Computed values

| formula | symmetry | system | method | remark | result |
|---|---|---|---|---|---|
| MnZn2CoSe4 | P-42m | +0.75% uniaxial strain along [001] | AM05 | - | net magnetic moment μ 0.9 μB/atom |
| Pt3SSe2Te3 | P3m1, No. 156 | +3% uniaxial strain along [1-100] | rVV10 | doubtful | D(E) averaged from about 0.2 eV below to about 0.2 eV above EF 0.357 states/eV per atom |
| LiBaTlSb2 | I-4m2, No. 119 | - | PBEsol | without LO-TO splitting | ω_max(Γ) 236 cm⁻¹ |
| W2SiP | P4mm | - | r2SCAN | - | D(E) averaged from about 0.2 eV below to about 0.2 eV above EF 0.264 states/eV per atom; mean Fermi speed 6.664 10⁵ m/s; polarization-averaged intraband plasma energy 5.155 eV; bare in-plane plasma frequency ωp,ab 5.072 eV; Drude plasma frequency for light polarized along c 5.316 eV; ⟨ρλ⟩ (orientational average) 13.57 10⁻¹⁶ Ω m² |
| Ta2CTe2 | R-3m, No. 166 | on the lattice of Ta2CSe2 | r²SCAN+D3(BJ) | - | lowest optical phonon frequency at Γ (imaginary shown as negative) 93.56 cm⁻¹ |
| CsK3Au2Bi2 | Pm, No. 6 | - | LDA | - | electron effective mass 0.25 m0 |
| MgTlO6Br | P312, No. 149 | on the lattice of MgTlO6I | r2SCAN | - | lowest optical phonon frequency at Γ (imaginary shown as negative) 81.45 cm⁻¹ |
| BaGa2Se2Te2 | Cccm, No. 66 | - | r2SCAN | - | low-frequency dielectric constant 10 |
| Cu2Al2S3Te | C2, No. 5 | - | PET-MAD-S 1.6 (machine-learned potential) | - | ΔHf -0.8 eV atom⁻¹ |
| Hf3Zr2S6Se4 | P3m1, No. 156 | at 0.5 GPa | r²SCAN+D3(BJ) | - | cell volume per atom 23 Å3/atom |
| Rb3NbSe3Te | R3m | - | r²SCAN+D3(BJ) | - | cell volume per atom 37 Å3/atom |
| Be2C3 | Pnnm, No. 58 | +1.2% uniaxial strain along [010] | HSE06 | - | calculated lowest direct band-gap energy E_dir 3.066 eV |
| CSi9 | Imm2, No. 44 | - | r2SCAN | - | cell volume per atom 18 Å3/atom |
| Pb3Zn2Se5 | R3m | - | r²SCAN+rVV10 | - | lowest optical phonon frequency at Γ (imaginary shown as negative) 20.62 cm⁻¹ |
| YZr2N3 | I4/mmm, No. 139 | +1% biaxial strain in the (001) plane | PBEsol | - | lowest optical phonon frequency at Γ (imaginary shown as negative) 175.5 cm⁻¹ |
| Zr6N2O | P-31m | - | r2SCAN | - | ΔHf -1.5 eV atom⁻¹ |